Computed values

Within transition-state theory on rev-vdW-DF2//r2SCAN+rVV10 (no better than guessing on published processes), the initial uptake of tricarbonyl(cycloheptatriene)molybdenum after the inhibitor butanal (100 Pa; a full layer wherever it stays) on bare TiN(100) versus amorphous Al2O3 with 7.2 OH per nm² (precursor at 10 Pa) (remark: this method missed its lab check on sticking probabilities; first steps on ideal surfaces, not a film's selectivity; one patch of a glass that a learned potential made; the limits are for a further step that takes 1 s or no time; the slab has a lower form; this approach missed its lab check on selectivity; uptake on Al2O3 is rough; uptake on TiN(100) may be too low) is found to have a lower bound of log10 of the TiN(100)-to-Al2O3 uptake-rate ratio at 150 °C of -29.7, a lower bound of log10 of the TiN(100)-to-Al2O3 uptake-rate ratio at 250 °C of -24.2, an upper bound of the log10 uptake-rate ratio of TiN(100) to Al2O3 at 150 °C of -28.4 and an upper bound of the log10 uptake-rate ratio of TiN(100) to Al2O3 at 250 °C of -23.2.